Calculated properties

With r2SCAN+rVV10, we obtain for one CH4 molecule in amorphous SiBCN with 8% H (modelled as Si28B24N54C8H10) (at one cell's bottleneck, in a ring of 4 Si, 3 B and 7 N atoms, centred 1.54 Å from the nearest atom of the undisturbed glass, closest contact H to B 1.56 Å) (remark: not checked against measurements; the glass is a bond-switching model; for the intact gas, which may also react with the glass; counted from a lower form of the glass) a diffusion activation energy E$_{D}$ (maximum along the most favourable pathway through the glass, measured from the most stable site) of 4.97 eV.
Calculations on one Ar atom in AlN in non-crystalline form with rev-vdW-DF2 on r2SCAN+rVV10 geometries (remark: not checked against measurements; a learned potential made the glass; in some cells a lower path may be missing, or one of the path's saddles is unconfirmed, so the barrier may be too low, or counted from a lower form of the glass) yield a median diffusion barrier over 5 cells (highest point on the lowest-barrier path through the glass, relative to the lowest-energy site) of 4.84 eV.